A Rh substitutional on Al (RhAl) in α-Al2O3 (R-3c) (charge -1, spin 1/2, about C1 symmetry, nucleus: O with 3 Al at 1.82 to 1.99 Å and 1 Rh at 2.07 Å, 2.07 Å from the atom with the most spin) was studied in r2SCAN on HSE06 geometries, where its quadrupole coupling eQVzz/h of ¹⁷O equals 2.64 MHz and its net spin on the atom (in its Voronoi cell) equals 0.008 electrons.

Within r2SCAN on HSE06 geometries, a pair made of a W substitutional on Hf and a N substitutional on O (WHf–NO) in ordered Hf0.5Zr0.5O2 (Pc) (polar orthorhombic phase, Hf and Zr in alternate (001) planes, charge 0, spin 1/2, on the O site with 2 Hf and 1 Zr at a mean 2.11 Å, about C1 symmetry, nucleus: O with 1 W at 1.99 Å and 2 Zr at 2.06 to 2.20 Å, 1.99 Å from the atom with the most spin) is found to have a quadrupole coupling eQVzz/h of ¹⁷O of -3.15 MHz and a net spin on the atom (in its Voronoi cell) of 0.055 electrons.

A pair made of a W substitutional on Hf and a C substitutional on O (WHf–CO) in monoclinic HfO2 (charge -1, spin 1/2, on the O site with 4 Hf at a mean 2.20 Å, about C1 symmetry, nucleus: O with 3 Hf at 2.06 to 2.10 Å and 1 W at 2.71 Å, 2.71 Å from the atom with the most spin) was studied in r2SCAN on HSE06 geometries, where its quadrupole coupling eQVzz/h of ¹⁷O equals 1.52 MHz and its net spin on the atom (in its Voronoi cell) equals 0.029 electrons.

An Os substitutional on Si (OsSi) in α-quartz SiO2 (P3_221) (charge +2, spin 1, about C2 symmetry, nucleus: O with 2 Si at 1.58 to 1.62 Å, 3.95 Å from the atom with the most spin, mean of 2 alike) was studied in r2SCAN on HSE06 geometries (remark: the ground state is unsure), where its quadrupole coupling eQVzz/h of ¹⁷O equals -5.23 MHz and its net spin on the atom (in its Voronoi cell) equals 0.007 electrons.

Tc on Zr's site in monoclinic ZrO2 (P21/c) (charge -1, spin 1, about C1 symmetry, nucleus: O with 2 Zr at 2.00 to 2.13 Å and 1 Tc at 2.02 Å, 2.02 Å from the atom with the most spin) was studied in r2SCAN on HSE06 geometries, where its quadrupole coupling eQVzz/h of ¹⁷O equals -2.32 MHz and its net spin on the atom (in its Voronoi cell) equals 0.040 electrons.

Within r2SCAN on HSE06 geometries, a pair made of a H interstitial defect and an Y substitutional on Hf (H_i–Y_Hf) in hafnon (HfSiO4) (charge +1, spin 1/2, about C1 symmetry, nucleus: O with 1 Si at 1.66 Å and 2 Hf at 2.20 to 2.26 Å, 2.43 Å from the atom with the most spin) is found to have a quadrupole coupling eQVzz/h of ¹⁷O of 3.25 MHz and a net spin on the atom (in its Voronoi cell) of 0.261 electrons.

Al on Si's site next to a vacancy of O in ZrSiO4 (I41/amd) (charge +2, spin 1/2, about C1 symmetry, nucleus: O with 1 Si at 1.62 Å and 2 Zr at 2.18 to 2.28 Å, 2.45 Å from the atom with the most spin) was studied in PBEsol on HSE06 geometries (remark: the sign means little, as η is near 1), where its quadrupole coupling eQVzz/h of ¹⁷O equals -2.45 MHz.

Sc on Ti's site in anatase TiO2 (I41/amd) (charge 0, spin 1/2, about C2v symmetry, nucleus: O with 3 Ti at 1.92 to 2.00 Å, 2.69 Å from the atom with the most spin, mean of 4 alike) was studied in r2SCAN on HSE06 geometries (remark: a lower, rearranged state exists), where its quadrupole coupling eQVzz/h of ¹⁷O equals -1.04 MHz and its net spin on the atom (in its Voronoi cell) equals 0.050 electrons.

A pair made of the La vacancy and a Hf substitutional on La (VLa–HfLa) in hexagonal La2O3 (charge +1, spin 1/2, about C1 symmetry, nucleus: O with 1 O at 1.33 Å and 5 La at 2.75 to 2.95 Å, 1.33 Å from the atom with the most spin) was studied in PBEsol on HSE06 geometries (remark: a lower, rearranged state exists; the sign means little, as η is near 1), where its quadrupole coupling eQVzz/h of ¹⁷O equals -12.9 MHz.

Within r2SCAN on HSE06 geometries, a pair made of a N substitutional on O and a Li substitutional on Zn (NO–LiZn) in zincite (ZnO) (charge -1, spin 1/2, about C3v symmetry, nucleus: O with 4 Zn at 1.95 to 1.99 Å, 3.28 Å from the atom with the most spin, mean of 6 alike) is found to have a quadrupole coupling eQVzz/h of ¹⁷O of 0.46 MHz and a net spin on the atom (in its Voronoi cell) of -0.002 electrons.

Bi on Y's site in cubic Y2O3 (Ia-3) (charge -3, spin 1/2, on the Y site with 6 O at a mean 2.28 Å, about C1 symmetry, nucleus: O with 4 Y at 2.23 to 2.33 Å, 3.49 Å from the atom with the most spin) was studied in r2SCAN on HSE06 geometries (remark: this charge is never the stable one), where its quadrupole coupling eQVzz/h of ¹⁷O equals -1.26 MHz and its net spin on the atom (in its Voronoi cell) equals 0.036 electrons.

A pair made of a Ga substitutional on Ge and an Al substitutional on Ge (GaGe–AlGe) in rutile GeO2 (charge 0, spin 1, about Cs symmetry, nucleus: O with 2 Ge at 1.85 to 1.89 Å and 1 Al at 1.89 Å, 2.68 Å from the atom with the most spin, mean of 2 alike) was studied in r2SCAN on HSE06 geometries, where its quadrupole coupling eQVzz/h of ¹⁷O equals 5.58 MHz and its net spin on the atom (in its Voronoi cell) equals 0.051 electrons.

Within r2SCAN on HSE06 geometries, a Tc substitutional on Sn (TcSn) in rutile SnO2 (charge 0, spin 3/2, about D2h symmetry, nucleus: O with 3 Sn at 2.06 to 2.07 Å, 3.81 Å from the atom with the most spin, mean of 4 alike) is found to have a quadrupole coupling eQVzz/h of ¹⁷O of 6.37 MHz and a net spin on the atom (in its Voronoi cell) of 0.006 electrons.

A pair made of a Na substitutional on Sr and a Na substitutional on Sr (NaSr–NaSr) in tetragonal SrTiO3 (I4/mcm) (charge -1, spin 1/2, about C1 symmetry, nucleus: O with 2 Ti at 1.90 to 1.98 Å and 2 Sr at 2.69 to 2.73 Å, 2.72 Å from the atom with the most spin, mean of 2 alike) was studied in PBEsol on HSE06 geometries (remark: this charge is never the stable one; some of the distortion may be the host's own; the sign means little, as η is near 1), where its quadrupole coupling eQVzz/h of ¹⁷O equals -1.10 MHz.

A pair made of the O vacancy and an In substitutional on Ga (VO–InGa) in beta-Ga2O3 (C2/m) (charge +1, spin 1/2, on the Ga site with 4 O at a mean 1.84 Å and the O site with 3 Ga at a mean 1.91 Å, about Cs symmetry, nucleus: O with 3 Ga at 1.84 to 1.97 Å, 3.05 Å from the atom with the most spin, mean of 2 alike) was studied in r2SCAN on HSE06 geometries (remark: this charge is never the stable one), where its quadrupole coupling eQVzz/h of ¹⁷O equals 4.04 MHz and its net spin on the atom (in its Voronoi cell) equals 0.031 electrons.